First-principles data

When a (10-10)-oriented surface of Na3As [P63/mmc] (top layer a half-occupied layer of Na, then Na2As) is calculated with DFT (r2SCAN), the mean in-plane tensile surface stress is 0.6 N/m.
When Fe_{Ga} in hexagonal GaN is calculated with hybrid DFT (HSE06), the acceptor ionization energy (0/−1) is 2.75 eV and the E_c − ε(0/−1) is 0.45 eV. As measured, GaN (P63mc) has a defect level below the conduction band of 0.58 eV (for Fe, acceptor, Ga site, trap E3, DLTS activation energy) and a defect level below the conduction band of 0.5 eV (for Fe, acceptor-like trap, approximate).